Calculated properties

RPBE gives cobalt on the nickel site (site 2 of 3) in PtNi3Si4 (Pm, monoclinic) ((010) biaxial strain ε∥ = -1.2% (ordered-cell indexing), 8.33% Co) a DOS near EF (about ±0.4 eV) of 0.301 states/eV per atom. HSE03 gives the (10-11) trigonal tellurium surface (18.9 Å thick film) a theoretical energy gap of 0.0 eV. In the lab, bulk Te (P3121) shows a band gap of 0.34 eV (bulk). PET-OMat-S (machine-learned potential) predicts that GaAl2AsSb2 (P3m1, trigonal) (remark: without LO-TO splitting) has a highest optical phonon frequency at Γ of 343 cm-1. AM05 predicts that the neutral copper vacancy in Mg3CuO4 (Pm-3m, cubic) (32 atoms per supercell) has a DOS near EF (about ±0.4 eV) of 0.162 states/eV per atom. SevenNet-0+D3(BJ) (machine-learned potential) gives a sheet of In2SeS (P-3m1) (4 layers) an energy of cleavage of 0.3 J/m2. r²SCAN predicts that an isolated sheet of PbSnO2 (P4mm, tetragonal) (1L nanosheet) has a theoretical direct band gap of 2.968 eV. MACE-MPA-0+D3(BJ) (machine-learned potential) predicts that AsSbCl3I3 (P3, trigonal) has a mean atomic volume of 36 Å3/atom. r²SCAN gives the (001) Fe2CoNi surface (Cmcm, orthorhombic) (8.1 Å thick film) a magnetic moment of 2.1 μB/atom. PBE+D3(BJ) gives chlorine on the sulfur site in ordered HfS0.5SeTe0.5 (P3m1, trigonal) (+1.2% biaxial strain in the (0001) plane (indexed on the ordered cell), 1 in 4) (remark: doubtful) a DOS near EF (about ±0.4 eV) of 0.265 states/eV per atom. GGA-PBEsol predicts that the (110) CoNiGeSi surface (Pmm2, orthorhombic) (8.9 Å thick film) (remark: doubtful: the cells may differ in a second way, such as a distortion that only some of them made, so their differences needn't come from the stated change) has a DOS near EF (about ±0.2 eV) of 0.664 states/eV per atom. r²SCAN gives ordered Al0.25In0.5Ga0.25Se (I222, orthorhombic) a formation energy from the elements of -0.4 eV per atom. revTPSS gives a (111)-oriented surface of vacancy-ordered double perovskite cesium hexachlorostannate(IV) (Fm-3m, cubic) (6.2 Å thick film) (remark: doubtful: it includes the strain energy of another functional's geometry) a γ_surf of 0.0 J/m2.